Calculated properties

r2SCAN run on Nb5Cu4Ge4 in I4/m finished: colour CIELAB (L*) = 76, colour CIELAB (a*) = 1, colour CIELAB (b*) = 2, colour CIELAB (C*) = 2
r2SCAN run on BaSrNi₂As₄ in Amm2 finished: elastic constant (C11) = 130 GPa, elastic constant (C12) = 55.7 GPa, elastic constant (C13) = 48.4 GPa, elastic constant (C22) = 114 GPa, elastic constant (C23) = 46.2 GPa, elastic constant (C33) = 137 GPa
r2SCAN run on KNa₄Cu₃Cl₁₂ in Im-3 finished: electrons per atom (filled shells, K 3p) = 6.0, band centre from the Fermi level (filled shells, K 3p) = -12.70 eV, electrons per atom (filled shells, Cu 3d) = 9.3, band centre from the Fermi level (filled shells, Cu 3d) = -2.47 eV, electrons per atom (filled shells, Cl 3p) = 5.6, band centre from the Fermi level (filled shells, Cl 3p) = -2.16 eV
r²SCAN+rVV10 run on MnSn5Se6 in C2/m finished: shear modulus = 27.2 GPa, Young's modulus = 69.4 GPa, Poisson ratio = 0.28, density = 6.01 g/cm³, hydrostatic bulk modulus = 51.8 GPa, universal anisotropy index = 2.6
r²SCAN+rVV10 shifted to the HSE06 gap run on C₁₂H₁₀Cl₂N₂ in P-1 finished: onset of direct absorption at 1 per μm = 3.77 eV, calculated onset above band gap = 0.35 eV, onset of direct absorption at 10 per μm = 3.90 eV, direct absorption at 589 nm = 0.00 per μm, efficiency of an ideal solar cell 0.5 μm thick by direct absorption = 0.4 %
r2SCAN run on YPd3As2 in C2/m finished: volume = 18 Å³/atom
r2SCAN run on CsPbGaF6 in P312 finished: volume = 21 Å³/atom
r²SCAN shifted to the HSE06 gap run on Ag₄PbP₁₀ in R3m finished: calculated onset above band gap = 1.01 eV, onset of direct absorption at 10 per μm = 2.13 eV, direct absorption at 589 nm = 8.2 per μm, efficiency of an ideal solar cell 0.5 μm thick by direct absorption = 9.1 %
r2SCAN run on Ti₄Sb in Imma finished: mean Bader basin volume (Ti) = 14.7 Å³, mean Bader basin volume (Sb) = 28.7 Å³
r²SCAN+rVV10 run on Ba3Mg2As4 in C2/m finished: volume = 29 Å³/atom
r2SCAN run on Ba₃Ga₃Si₂ in Cmcm finished: plasma frequency = 2.16 eV, rms Fermi velocity = 4.30 ×10⁵ m/s, resistivity times mean free path = 47.6 ×10⁻¹⁶ Ω m², lowest plasma frequency = 1.24 eV, highest plasma frequency = 3.16 eV, resistivity times mean free path along best axis = 23.8 ×10⁻¹⁶ Ω m²
r2SCAN run on SrPtCu in Imma finished: formation energy = -0.6 eV/atom
HSE06 run on LiBaPu₂Br₈ in P2/m finished: calculated least direct gap = 0.17 eV
HSE06 run on CsK2FeCl5 in I4/mcm finished: calculated least direct gap = 3.69 eV
r2SCAN run on Y₆Ga₂Al in P-62m finished: calculated band gap = 0.0 eV
r2SCAN run on Ag2OF2 in C2/m finished: electrons per atom (filled shells, Ag 4d) = 9.8, band centre from the valence band top (filled shells, Ag 4d) = -1.84 eV, electrons per atom (filled shells, O 2p) = 3.9, band centre from the valence band top (filled shells, O 2p) = -6.27 eV, electrons per atom (filled shells, F 2p) = 5.7, band centre from the valence band top (filled shells, F 2p) = -3.97 eV
r2SCAN run on La₈Ir₅Pd in I-4 finished: states at the Fermi level = 0.52 per eV per atom
r2SCAN run on LaAu₈Zn₄ in I4/mmm finished: mean Bader charge (La) = 1.74 e, mean Bader charge (Au) = -0.48 e, mean Bader charge (Zn) = 0.52 e
r2SCAN run on Sr3Au5 in Cmcm finished: plasma frequency = 3.10 eV, rms Fermi velocity = 5.59 ×10⁵ m/s, resistivity times mean free path = 30.9 ×10⁻¹⁶ Ω m², lowest plasma frequency = 2.51 eV, highest plasma frequency = 3.46 eV, resistivity times mean free path along best axis = 26.1 ×10⁻¹⁶ Ω m²
r2SCAN run on Ni₄IrPd in P4/mmm finished: states at the Fermi level = 1.39 per eV per atom
r2SCAN run on Ba5Zn2In in I4/mcm finished: nearest neighbours (Zn–Zn) = 2.48 Å, nearest neighbours (Ba–Zn) = 3.59 Å, nearest neighbours (Ba–In) = 3.70 Å
r²SCAN+rVV10 run on Ba₂BiBr in R-3m finished: energy above hull = 50 meV/atom, cohesive energy = 3.82 eV/atom, density = 5.53 g/cm³, formation energy with spin-orbit coupling = -1.695 eV/atom
r²SCAN+U+rVV10 run on Rb₃AgCu₂Cl₈ in C2/m finished: net magnetic moment = 0.0 μB/atom
r2SCAN run on KAu₃Si₂ in C2/m finished: wavelength (dip in reflectance) = 440 nm, reflectance (dip in reflectance) = 41 %